Simulation summary

[r²SCAN+rVV10] hydroxylated bixbyite In2O3(111) surface with 3.4 bridging OH groups per nm², C atom (in CH3O; bonded to 3 H and O) of the adsorbed product of the step OH* + MeOH → OMe* + H2O, coverage 0.56 per nm² (remark: the product may have lower forms): d(C–H) = 1.10 angstrom, d(C–O) = 1.41 angstrom, height along the surface normal, measured from the adsorbate-free slab's topmost heavy atom = 1.0 angstrom